First-principles data

Within PBE, neutral V_Ta in monoclinic O5 Ta2 (space group C2/m, no. 12) (28-atom cell) is found to have a total magnetization of the cell of 5 Bohr magnetons and a maximum local spin moment of 1.113 Bohr magnetons.
Neutral V_O (site 1 of 6) in tetragonal O9 Pb3 Ti2 Zr1 (space group P4mm, no. 99) (30-atom cell, from the pure elements) was studied in PBE, where its formation energy E_f equals 5.18 eV.
Within HSE06, an orthorhombic As1 In3 P1 Sb1(010) slab (space group Imm2, no. 44) (10.9 Å film) is found to have a conduction band minimum below the vacuum level of 3.84 eV.
Janus SnSSe (space group P3m1) was studied in MACE-MPA-0+D3(BJ) (machine-learned potential), where its average volume per atom equals 24.0 Å^3/atom.
Within PBE+D3(BJ), a two-dimensional (2D) nanosheet of rhombohedral Bi1 Sb1 Se1 Te2 (space group R3m, no. 160) (2 layers) (remark: doubtful) is found to have a conduction band minimum below the vacuum level of 4.41 eV.
Within PBE, an A-type Y2O3(11-20) slab (space group P-3m1, no. 164) (3.6 Å film) (remark: doubtful: it includes the strain energy of another functional's geometry) is found to have a γ_surf of 1.14 J m-2. Measurements on Y2O3 (cubic, Ia-3) find a mean surface energy of 1.66 J/m² (surface enthalpy).
an orthorhombic Au1 Cu2 Sn1(001) slab (space group Cmcm, no. 63) (8.8 Å film) was studied in PBEsol, where its nearest-neighbor distance averaged over all atoms equals 2.679 Å, its distance between the top and bottom atomic planes of the slab equals 6.936 Å and its minimum interatomic distance equals 2.640 Å.
Within PBEsol, NdS (space group Fm-3m) is found to have a mean density of states in a window of roughly ±0.4 eV centred on E_F of 2.992 states/eV per atom, an electron spin polarization in an energy window around E_F of 89.99 % and a maximum local spin moment of 3.308 Bohr magnetons.
Within MEAM (force field), L12 Fe3Ni is found to have an average volume per atom of 11.7 Å^3/atom.
Within HSE06@PBE, a two-dimensional (2D) nanosheet of monoclinic ordered W0.5Mo0.5Se0.5Te1.5 (space group P21/m, no. 11) (1 layer) (remark: doubtful) is found to have a VBM depth below vacuum of 4.80 eV.
a monoclinic ordered Ga0.25Al0.75As0.75Sb0.25(010) slab (space group Cm, no. 8) (6.1 Å film) was studied in PET-OMAD-S (machine-learned potential), where its γ_surf equals 0.71 J m-2.
Within r²SCAN+D4, neutral V_Cd (site 1 of 2) in monoclinic Cd2 Mg1 O6 Zn3 (space group Cm, no. 8) (36-atom cell, from the pure elements) is found to have a formation energy E_f of 5.41 eV.
Within r2SCAN, a vanadium dopant on a Ti site in Ti2CSn MAX phase (under +1.6% of biaxial strain in the (0001) plane (on the ordered crystal's own axes), 1 in 16) is found to have a mean density of states in a window of roughly ±0.4 eV centred on E_F of 0.513 states/eV per atom.
cubic Al1 Co4 Fe3 (space group Im-3m, no. 229) was studied in EAM (force field), where its average volume per atom equals 11.7 Å^3/atom.
rhombohedral As1 P3 (space group R-3m, no. 166) was studied in LDA, where its average volume per atom equals 16.8 Å^3/atom.
a hexagonal Co1 Cu1(11-20) slab (space group P-6m2, no. 187) (7.5 Å film) was studied in optB86b-vdW, where its work function φ equals 4.60 eV.
Within AM05, tetragonal ordered Al0.5In0.5Sb (space group P-4m2, no. 115) (remark: doubtful: it includes the strain energy of another functional's geometry) is found to have an alloy formation enthalpy from the F-43m parent compounds InSb and AlSb of 8.066 meV/atom.
Within r2SCAN, neutral chlorine on the platinum site in Cs2PtCl3F3 (space group Fmm2, #42) (supercell size: 36 atoms, reference: pure elements) (remark: doubtful: the cell's symmetry or starting geometry may have kept it from a lower structure) is found to have a formation energy E_f of 5.95 eV.
Within PBEsol, monoclinic Ba1 Cl3 Mg2 P3 Sr3 (space group Cm, no. 8) is found to have a reciprocal of the direction-averaged inverse hole effective mass of 1.092 m0.
Neutral F_i in trigonal In1 N3 Sc2 (space group P-3m1, no. 164) (36-atom cell) was studied in PBEsol, where its maximum atomic displacement in the host lattice equals 0.542 Å.
Within PBEsol, tetragonal Pt1 W1 (space group P4/mmm, no. 123) (remark: doubtful: it includes the strain energy of another functional's geometry) is found to have a formation energy of -0.18 eV atom⁻¹.
Within PBEsol, neutral O_i in C11b FeAl2 (27-atom cell, from the pure elements) (remark: doubtful) is found to have a formation energy E_f of -1.17 eV.
Within PBEsol, orthorhombic ordered Cd0.5Hg0.5ZnPBr0.25Cl0.75 (space group Fmm2, no. 42) is found to have an average volume per atom of 24.6 Å^3/atom.
a hexagonal Pt2 Si3(0001) slab (space group P63/mmc, no. 194) (12.0 Å film) was studied in PBEsol, where its γ_surf equals 1.33 J m-2.